1. Ga₂AlSb₃ [Imm2]: PBE (remark: doubtful: the gap is so narrow that the bands may be inverted) electron band mass 0.01 m_0
2. Al3PAs2 [P3m1], on the lattice of Ga3PAs2: rSCAN electron band mass 0.32 m_0